Within ωB97M-V/SMD//B3LYP-D4 with no outer waters, aqueous-phase [RuO4] (tetrahedrally coordinated, S = 0 state) is found to have a Ru–O(oxo) WBI of 1.34.